Calculated properties

ordered Ta1.5Nb1.5GaN (Cm)
functional: PET-OMat-S (machine-learned potential)
K0: 195 GPa

Ti2CSb (R-3m), (11-20)-oriented surface, film thickness 8.0 Å
functional: LDA (VWN)
density of states N(E) averaged over approximately EF ± 0.2 eV: 0.792 states/eV per atom

strontium indium aluminum telluride (SrInAlTe4), (100)-oriented film, slab thickness of about 12 Å, indexed in the ordered cell, Te atoms nearest the surface replaced with Se
functional: LDA
electron affinity: 4.54 eV

aluminum vanadium oxide (Al2VO5) (Cmcm), (001)-oriented surface, film thickness 4.8 Å
functional: N12
density of states N(E) averaged over approximately EF ± 0.2 eV: 0.519 states/eV per atom
spin polarisation of the electronic states near the Fermi level: 100 %
largest on-site spin moment: 0.893 Bohr magnetons

MnSbTe (P3m1), nanosheet, N = 3 layers
functional: r2SCAN+rVV10
energy of cleavage: 0.63 J/m^2

Ba-Mg-Cd-Au compound Ba3Mg3CdAu4 (Cm)
functional: r2SCAN
average distance from Mg to its 10 nearest neighbors: 3.213 Å
average distance from Cd to its 10 nearest neighbors: 3.250 Å

Hf2Ta2SSe7 (P3m1)
functional: optB86b-vdW
density of states N(E) averaged over approximately EF ± 0.4 eV: 0.370 states/eV per atom

MnAu5Cu6 (Immm), (001) surface, 17.8 Å film
functional: r2SCAN
magnetization M: 0.36 Bohr magnetons per atom

Mg4Hf3ZrCu3AgIn4 (R3m)
functional: BEEF-vdW
remark: doubtful: it includes the strain energy of another functional's geometry
formation energy from the elements: -0.01 eV atom⁻¹

lanthanum palladium germanide (LaPd5Ge2) (C2/m)
functional: r2SCAN
calculated band gap Eg: 0.00 eV

LaHfSbO6 (P312), (11-20)-oriented surface, film thickness 5.4 Å
functional: HSEsol
electron affinity: 3.56 eV

rock-salt germanium selenide
functional: r2SCAN+rVV10
calculated band gap Eg: 0.00 eV
measured: GeSe (Pnma): band gap 1.08 eV (indirect)